Simulation summary

compound	space group	method	K0 [GPa]
Sc4Co2Cd2In3	P2/m	r2SCAN	72
trigonal SrZr2N3	No. 164	r2SCAN	189
orthorhombic MgTe	No. 58	r²SCAN+rVV10	23
orthorhombic Be2B2O5	No. 44	r2SCAN	192